1. HfZrO4 (Pc), W atom occupying a Hf lattice site, net spin 0 μB at charge +2 and 1 μB at charge +1: DD-r2SCAN (remark: the host also self-traps holes; such barriers missed their lab check, and real ones can be far lower) Eb,p (classical, CC diagram, q = +1 before capture) 1.61 eV, Marcus activation energy for hole capture by the defect in charge state +1 1.37 eV